First-principles data

[AM05] AgInSeS (R3m), superlattice with 1/1 periodicity (remark: doubtful: the average over energy may be far from the value at the Fermi level itself, and can even change the other way): D(E) averaged from about 0.4 eV below to about 0.4 eV above EF = 0.326 states/eV per atom
[r2SCAN+rVV10] MnFeIr4Co2 (Pmmm), superlattice with 2/2 periodicity (remark: not the ground state; doubtful): D(E) averaged from about 0.4 eV below to about 0.4 eV above EF = 0.991 states/eV per atom, spin polarization around the Fermi energy = 16.21 %, max. atomic spin moment ms = 3.267 Bohr magnetons, orbital moment m_orb of the most strongly magnetic element = 0.059 Bohr magnetons
[PBEsol] ScNiZn (Imma): D(E) averaged from about 0.4 eV below to about 0.4 eV above EF = 0.798 states/eV per atom
[PBEsol] La2Pt2CuAuZn4 (P-4m2), superlattice with 1/1 periodicity: D(E) averaged from about 0.4 eV below to about 0.4 eV above EF = 0.532 states/eV per atom
[SCAN+rVV10] LaRhIn2 (Cmcm): D(E) averaged from about 0.4 eV below to about 0.4 eV above EF = 0.424 states/eV per atom
[v2-sregTM] BaSrMg6Ag4 (Pmma), 2 + 2 superlattice: D(E) averaged from about 0.4 eV below to about 0.4 eV above EF = 0.551 states/eV per atom
[r2SCAN] Au4In4BiSb (P-3m1), 2 + 2 superlattice: D(E) averaged from about 0.4 eV below to about 0.4 eV above EF = 0.413 states/eV per atom
[LAK] AuCu3 (I4/mmm): D(E) averaged from about 0.4 eV below to about 0.4 eV above EF = 0.272 states/eV per atom